Calculated properties

Task: estimate the r2SCAN meta-GGA result for an O vacancy near the interface of HfO2/SiO2 on Si(001) (model 2) (d = 0.3 Å on the amorphous HfO2 side of interface 3 (second SiO2/HfO2 interface), coordinated by 3 Hf) (remark: one site in one model; shallow levels aren't counted; the defect moves or rebonds away from this site; a lower structure may be missing).
Answer: charge state of lowest formation energy over the whole Si band gap 2 e

Task: estimate the TASK result for the V_O + 2H defect close to the Si4O5N2/Si(001) interface (0.6 Å on the silicon side of interface no. 2) (remark: one site in one model; shallow levels aren't counted; a nearby site is lower; a lower state of another sort isn't counted).
Answer: charge state of lowest formation energy over the whole Si band gap 0.00 e

Task: estimate the r2SCAN meta-GGA result for a Si dangling-bond site (backing atoms Si, Si, O) with incorporated chlorine in the vicinity of the interface of SiO2 with (001)-oriented Si (1.3 Å on the silicon side of interface no. 1) (remark: one site in one model; shallow levels aren't counted; a lower structure may be missing).
Answer: charge state of lowest formation energy over the whole Si band gap 0.00 e